Computed values

DFT-PBEsol predicts that In2Ga4AlSb7 (R3m, #160) (+1.5% biaxial strain in the (11-20) plane) has an atomic volume of 31.0 A^3/atom. PET-MAD-S 1.6 (machine-learned potential) predicts that In4N2PSb (Amm2) has an atomic volume of 22.0 A^3/atom.